When Al3N2P (space group No. 44) is calculated with MACE-MPA-0+D3(BJ) (machine-learned potential), the lowest zone-center optical phonon frequency (negative if imaginary) is 191.6 cm^-1.

We ran DFT-PBE on the (0 0 1) surface of naquite (iron monosilicide) (4.4 Å thick layer) (remark: doubtful: it includes the strain energy of another functional's geometry) and found that its E_surf is 2.4 J m-2.

In experiments on SiC (F-43m), the band gap is 2.36 eV (3C, 298 K). We ran WC on zinc-blende silicon carbide and found that its computed maximum gap around the Fermi energy is 1.255 eV and its computed occupied-unoccupied gap is 1.255 eV.

We ran AM05 on a (010) film of NiSi (about 10 Å thick, with Pt for the outermost Ni) and found that its N(E) within ~0.2 eV of EF is 0.288 states/eV per atom.

When Ga3PAsSb(0 1 0) surface (space group No. 8) (8.1 Å thick layer) is calculated with DFT-PBEsol, the ionization potential is 4.9 eV.

When ZrHf(11-20) surface (space group No. 187) (11.1 Å thick layer) is calculated with DFT-PBEsol, the E_surf is 1.9 J m-2.

When NbMnLiO4 (space group No. 95) is calculated with DFT-PBE, the maximum spin magnetic moment on a single atom is 4.401 μ_B.

We ran DFT-PBE on neutral interstitial nitrogen (N_i) in aluminum nitride (space group No. 216) (cell size N_atoms = 54) and found that its net spin magnetic moment per cell is 1 μ_B and its maximum spin magnetic moment on a single atom is 0.319 μ_B.

We ran DFT-PBE on a (0001)-oriented slab of Ag3Au (~7 Å thick, outermost Ag replaced by In) and found that its mean nearest-neighbor separation is 2.925 Å, its thickness d from the bottommost to the topmost atom is 5.273 Å and its first-neighbor distance from a substitutional site to the film's host atoms is 2.929 Å.

When a (110) film of WGeSi (about 14 Å thick) is calculated with DFT-PBEsol, the E_vac − EF is 4.4 eV.

As measured, InN (P63mc) has an electron affinity of 5.8 eV (approximate value). When wurtzite indium nitride(10-10) surface (space group No. 186) (12.2 Å thick layer) is calculated with DFT-HSE06, the EA is 4.6 eV.

We ran SevenNet-l3i5 (machine-learned potential) on Ge2BiSbTe5 (space group No. 8) and found that its average volume per atom is 33 Å3/atom.

We ran DFT-PBE on Sn2AuPt(11-20) surface (space group No. 164) (4.3 Å thick layer) and found that its E_vac − EF is 4.1 eV.

We ran SevenNet-l3i5 (machine-learned potential) on Zr4PbCaBa2O12 (space group No. 139) and found that its E_f is -3.0 eV/atom.

When a neutral aluminum vacancy (VAl) (site 5 of 5) in Al9NbTi2 (space group No. 12) (cell size N_atoms = 36) is calculated with vdW-DF-cx, the N(E) within ~0.4 eV of EF is 0.453 states/eV per atom.

Experiment gives bulk ZnSnAs2 (I-42d) a band gap of 0.7 eV. When chalcopyrite zinc tin arsenide(1 1 0) surface (8.3 Å thick layer) is calculated with DFT-r2SCAN, the computed Eg (direct) is 1.049 eV.